Computed values

Compound; Space group; Method; Remark; Excess enthalpy over a mechanical mixture of Pbcm PbO and Pbcm SrO [meV atom⁻¹]
O4Pb3Sr; No. 6; DFT (r2SCAN); doubtful: it includes the strain energy of another functional's geometry; 26.34
O4PbSr3; No. 38; hybrid DFT (HSE06); doubtful: it includes the strain energy of another functional's geometry; 16.62